First-principles data

With r2SCAN + spin-orbit coupling, we obtain for AuSn2As3 (space group Cc, No. 9) (remark: The undoped crystal's own electrons and holes change the coefficient by 10 μV/K or more up to 10²⁰ per cm³ at 300 K, up to 10²⁰ at 600 K and up to 10²¹ at 900 K, and the second set's often at heavier doping and lower temperature too. Those values, of which some even have their sign reversed, hang on the overlap, and on giving electrons and holes the same relaxation time. r2SCAN can close a real gap. HSE06 gives these bands no gap) a undoped carriers of each sign (300 K) of 1.3e+20 per cm³, a undoped carriers of each sign (600 K) of 1.6e+20 per cm³ and a undoped carriers of each sign (900 K) of 2.1e+20 per cm³.

With r2SCAN, we obtain for ThCu2 (space group P6/mmm, No. 191) an electron phonon coupling lambda of 0.48, a three lowest branches share of lambda of 68 %, a superconducting temperature of 0.58 K, a superconducting temperature anisotropic of 0.62 K, a superconducting temperature by McMillan's formula of 0.67 K and a superconducting temperature by Allen and Dynes formula of 0.68 K.

Calculations on CdZn2S3 (space group Cc, No. 9) with r2SCAN yield a mean longitudinal polar phonon of 40 meV.

With HSE06 + spin-orbit coupling, we obtain for electrons in GaH2P3O10·2H2O (space group P2/c, No. 13) a Seebeck coefficient at 900 K (doping 1e+18 per cm³) of -549 μV/K, a Seebeck coefficient at 900 K (doping 1e+19 per cm³) of -352 μV/K and a Seebeck coefficient at 900 K (doping 1e+20 per cm³) of -168 μV/K.